Be2GeSiN4 (space group Pm)
functional: DD-r2SCANH with spin-orbit coupling
computed band-gap energy: 6.80 eV

Mn2ScWO6 (space group P1)
functional: r2SCAN+U
maximum on-site magnetic moment: 4.12 μB
μ0M: 0.00 T
magnetic energy difference ΔE = E_other − EFM (lowest-energy other order): -19 meV per magnetic atom

Sr3LaNi2O8 (space group Amm2)
functional: DFT (r2SCAN)
formation enthalpy: -2.45 eV per atom

CsU2Se6 (space group Immm)
functional: DFT (r2SCAN)
remark: the magnetic order is undecided
magnetic moment: 0.46 μ_B/atom

Ru2BP (space group Pmn21)
functional: DFT (r2SCAN)
volumetric mass density: 8.66 g cm⁻³
decomposition energy ΔEd (compound minus competing phases): 213 meV/atom
energy of cohesion: 5.82 eV per atom
total DOS at the Fermi energy: 0.67 per eV per atom

CaY2H4 (space group R-3m)
functional: DFT (r2SCAN)
formation enthalpy: -0.57 eV per atom

NaLi2As (space group Fm-3m)
functional: r2SCAN+rVV10
formation enthalpy: -0.71 eV per atom

Fe3VO6 (space group C2/m)
functional: r2SCAN+U
V/N: 11.0 Å³ per atom

Zn(IO3)2 (space group P2_1)
functional: r2SCAN+rVV10
V/N: 14.2 Å³ per atom

Cr2Fe3Ni9P7 (space group P-6)
functional: DFT (r2SCAN)
remark: the magnetic order is undecided
magnetic moment: 0.40 μ_B/atom

Zr2Fe3Be (space group P6_3/mmc), double counting: fixed, kelvin: 600
functional: PBEsol+DMFT at 600 K with a fixed double counting, paramagnetic
paramagnetic DMFT band gap: 0.0 eV
mass enhancement m*/m from DFT+DMFT: 2.3
Sommerfeld coefficient γ per formula unit from DMFT: 91.5 mJ/(mol K²)
largest dynamically screened local magnetic moment along a single axis in the paramagnetic phase (DMFT): 0.9 μB
max. local √⟨m_z²⟩ (DMFT): 1.99 μB

ordered Hf0.5Ti0.5Ni (space group Fm-3m)
functional: DFT (r2SCAN)
formation enthalpy: -0.34 eV per atom